Calculated properties

With rev-vdW-DF2, we obtain for Ba4Si2SeS7 [#1] (remark: doubtful: it includes the strain energy of another functional's geometry) a ΔE_mix vs. P21/m Ba2SiSe4 and P21/m Ba2SiS4 of 7.321 meV per atom.